a free-standing rutile (P42/mnm) TiO₂(001) slab with 10 cation layers (2 adsorbed NH₃ per face in a 2×2 cell (84 Å²)) was studied in r2SCAN+rVV10 (remark: not checked against measurements; these methods wrongly put other TiO2 phases below rutile), where its 0 K formation energy E_f relative to bulk rutile (P42/mnm) and NH₃(g) equals 306.5 meV per cation.